According to DFT-r2SCAN, Ru2TaYb (P4/mmm) has an Yb 5d PDOS per atom integrated over occupied states of 2.1, an occupied Yb 5d band center relative to the Fermi level of -2.35 eV, an Yb 4f PDOS per atom integrated over occupied states of 13.4, an occupied Yb 4f band center relative to the Fermi level of -1.08 eV, a Ta 5d PDOS per atom integrated over occupied states of 3.6 and an occupied Ta 5d band center relative to the Fermi level of -3.28 eV.
According to r2SCAN + SOC, MnPt5Sn (P4/mmm) has an orbital moment μL of Mn for spins parallel to the c axis of 0.039 μB, an orbital moment μL of Sn for spins parallel to the c axis of -0.005 μB, a manganese orbital moment m_orb for S ∥ a of 0.024 μB and a tin orbital moment m_orb for S ∥ a of 0.000 μB.
According to r2SCAN+rVV10, AuRbSe3 (C2/c) has a principal EFG component Vzz at the Au site of -47.6 ×10²¹ V/m² and an EFG asymmetry (Au) of 0.02.
At the r2SCAN + SOC level, conduction electrons in magnesium oxide (MgO) (P6_3/mmc) shows a Seebeck coefficient at 300 K and a carrier concentration of 1e+18 cm⁻³ of -384 μV K⁻¹, a Seebeck coefficient at 300 K and a carrier concentration of 1e+19 cm⁻³ of -196 μV K⁻¹ and a Seebeck coefficient at 300 K and a carrier concentration of 1e+20 cm⁻³ of -63 μV K⁻¹.